First-principles data

Q: What does r2SCAN+D3(BJ) give for a N-for-S substitution (N_{S}) (site 3 of 4) in titanium tin sulfide (TiSn3S8) (space group #164) (sublattice concentration 1/24) (remark: doubtful)?
A: The ΔE_sub is 2.76 eV.

Task: estimate the r2SCAN result for Cs2Rb2OBr2 (space group #139).
Answer: computed VBM–CBM gap 1.27 eV

Task: estimate the PET-OMat-S (machine-learned potential) result for a neutral Fe vacancy (V_{Fe}) in uranium iron silicide (UFeSi) (space group #62) (24-atom supercell, referenced to the pure elements).
Answer: E_f 1.62 eV

Q: What does r2SCAN give for the (001) surface plane of vanadium aluminum fluoride (VAlF5) (space group #71) (11.3 Å thick layer)?
A: The ionization potential (IP) is 5.93 eV.